rubidium indium telluride RbInTe2, (101)-oriented film, thickness: approx. 8 Å
functional: HSEsol
calculated direct gap E_g,dir: 2.226 eV

trigonal ordered AlP0.5Sb0.5 (P3m1, no. 156)
functional: PBE+D3(BJ)
calculated direct gap E_g,dir: 0.315 eV